First-principles data

PET-OMat-S+D3(BJ) (machine-learned potential) run on ordered Ga0.625Al0.375Se [P3m1] finished: lowest optical-branch frequency at the BZ center (negative for an imaginary mode) = 12.78 cm⁻¹
PET-MAD-S 1.6 (machine-learned potential) run on anti-CdCl2-type cesium monoxide (remark: doubtful: it relaxed to a cell whose proportions differ from the given one's by over 8%) finished: lowest optical-branch frequency at the BZ center (negative for an imaginary mode) = 54.02 cm⁻¹